{"formula": "Co₂PtSi₂(100)", "sg": "P4/mbm", "case": "9.9 Å film", "xc": "PBEsol+SOC", "net magnetization [μB per atom]": 0.14}
{"formula": "Ti₄RuCoCu₂(110)", "sg": "P4mm", "case": "10.8 Å film", "xc": "PET-OMat-S (machine-learned potential)", "surface energy per unit area [J m-2]": 1.79}
{"formula": "PtIn₆", "sg": "P4/mmm", "case": "neutral Pt vacancy defect, 28-atom cell, Pt-rich", "xc": "r²SCAN+SOC", "formation enthalpy [eV]": 1.45}
{"formula": "NiAs-type BaO", "case": "Sc incorporated on the Ba sublattice, 1 in 18", "xc": "AM05", "calculated largest eigenvalue gap in the neighborhood of the Fermi level [eV]": 2.581, "calculated energy of the lowest unoccupied state relative to the highest occupied state [eV]": 0.000, "measured": "undoped BaO (Fm-3m): band gap = 3.9 eV"}
{"formula": "La4Y4Bi3Sb", "sg": "I4mm", "xc": "DFT (PBEsol)", "DOS near EF (about ±0.4 eV) [states/eV per atom]": 1.116, "arithmetic mean of the Voigt and Reuss shear moduli [GPa]": 30.20, "E_Hill [GPa]": 77.12, "highest Γ-point phonon frequency of the simulation cell [cm^-1]": 174.5, "E_mix (ref. LaYBi and LaYSb, both P4/nmm) [meV atom⁻¹]": 1.169, "Hill-averaged Poisson ratio": 0.277}
{"formula": "α-SnS", "sg": "Pnma", "case": "Se substituting for Sn, 1 in 16", "xc": "hybrid DFT (HSE06)", "lattice constant a [Å]": 11.33, "b [Å]": 3.840, "c [Å]": 4.816, "average bond length at the dopant site (3 nearest neighbors) [Å]": 2.473, "per-atom volume change ΔV/V0 [%]": 3.364}
{"formula": "CoPt₂(101̄0)", "sg": "P6̄2m", "case": "6.3 Å film", "xc": "HISS", "net magnetization [μB per atom]": 1.06}
{"formula": "GdCuO₂(112̄0)", "sg": "R3̄m", "case": "3.6 Å film", "xc": "DFT (PBEsol)", "maximum local spin moment [Bohr magnetons]": 6.782}